Within DFT-PBEsol, amorphous Ni45Al30O25 (melt-quenched, begun with parallel moments) (remark: its elements have begun to separate, so it may depend on the cell's size; a learned potential made the glass) is found to have a typical O–O NN distance of 2.51 Å, a typical interatomic distance from oxygen to the closest aluminum of 1.78 Å, a typical interatomic distance from oxygen to the closest nickel of 3.07 Å, a typical Al–Al NN distance of 2.81 Å, a typical interatomic distance from aluminum to the closest nickel of 2.40 Å and a typical Ni–Ni NN distance of 2.33 Å.